We ran LDA on BaSrY2F10 (C2/m, no. 12) (remark: doubtful: it includes the strain energy of another functional's geometry) and found that its energy of mixing from SrYF5 and BaYF5 in the Immm structure is -10.61 meV/atom.